First-principles data

We ran DD-PBE0 on HSE06 geometries on Pt on Ti's site in rutile TiO2 in P42/mnm (charge -1, spin 1/2, about D2h symmetry) and found that its net spin on all the O atoms is 0.11 electrons, its net spin on all the Pt atoms is 0.40 electrons and its net spin on all the Ti atoms is 0.49 electrons.
When vanadium at the zirconium position in baddeleyite (ZrO2) (q = -1, S = 1, approximate C1 symmetry) is calculated with HSE, the net spin on all the O atoms is 0.09 electrons, the net spin on all the V atoms is 1.89 electrons and the net spin on all the Zr atoms is 0.02 electrons.
We ran r2SCAN on HSE06 geometries on the oxygen–oxygen complex (O_{i}–O_{i}) in cubic Y2O3 in Ia-3 (q = +1, S = 1/2, approximately C1 symmetry) and found that its net spin on all the O atoms is 1.01 electrons and its net spin on all the Y atoms is -0.01 electrons.